{"formula": "Ni3Ga2Sn", "sg": "P-6m2", "xc": "r2SCAN meta-GGA", "density [g/cm³]": 8.03, "energy above competing phases [meV/atom]": 11, "cohesive energy [eV/atom]": 4.14, "states at Fermi level [per eV per atom]": 0.48}
{"formula": "Bi2Mg8Te5", "sg": "I-4m2", "xc": "DD-RSH-CAM with spin-orbit coupling", "calculated excess of the least direct gap over the band gap by DD-RSH-CAM [eV]": 0.00}
{"formula": "Ag1 Ba3 Pb3", "sg": "C2/m, #12", "xc": "r2SCAN meta-GGA", "volume [Å³ per atom]": 37.5}
{"formula": "B4 Cs1 Hf8 S18 Sc12", "sg": "Pmm2, #25", "xc": "GGA-PBEsol", "formation energy [eV per atom]": -1.69}
{"formula": "cubic Rb3Sb", "sg": "Fm-3m", "xc": "r2SCAN+rVV10", "bulk modulus [GPa]": 14}
{"formula": "CoTe", "sg": "P63/mmc", "xc": "r2SCAN meta-GGA", "volume [Å³ per atom]": 18.7}
{"formula": "La2Pt4Ge3P", "sg": "Pm", "xc": "r2SCAN meta-GGA", "net magnetic moment [μB per atom]": 0.00}
{"formula": "Al3 Mo1 Zr2", "sg": "P6_3/mmc, #194", "case": "compare: mixture", "xc": "PBEsol against the same mixture relaxed again", "energy in PBEsol above the mixture of its competing phases [meV per atom]": 59}